Crystal; Symmetry; System; Theory; Remark; Result
monoclinic Cr3Se4; -; under uniaxial strain of +1.6% in the [010] direction; PET-OMat-S (machine-learned potential); -; "E(ε) − E(0) 1.370 meV per atom; applied uniaxial stress (σ > 0 for tension) 1.318 GPa"
In2SeS; P-6m2; at 1.5 GPa; vdW-DF-cx; -; average volume per atom 27.0 Å³ per atom
GaAlBi2; P3m1; -; PET-OMAD-S (machine-learned potential); -; average volume per atom 31.8 Å³ per atom
Ti4Ir7Ge6; Im-3m; -; DFT (PBE); -; N(E) within ~0.4 eV of E_F 0.561 states/eV per atom
BaNa2S2; P-3m1; in the BaAg2S2 lattice; DFT (PBEsol); -; "frequency of the lowest Γ-point optical mode (negative values denote imaginary frequencies) 131.1 1/cm; orientationally averaged electronic relative permittivity ε_r,∞ 4.362; static refractive index n(0) averaged over directions 2.088; double refraction (n_e − n_o) -0.069"
cubic zirconium nitride; -; ε = +1.5% along [001], all other strain components zero; DFT (PBEsol); without LO-TO splitting; highest optical phonon frequency at Γ 499 1/cm
Sb2PCl; P3m1; under 1.5 GPa; PET-OMat-S (machine-learned potential); -; average volume per atom 25.6 Å³ per atom
In4PAs3; Pmm2; (001) in-plane biaxial strain of +2.4%; vdW-DF-cx; -; "E(ε) − E(0) 6.617 meV per atom; mean in-plane stress σ_∥ (positive = tensile) 1.542 GPa"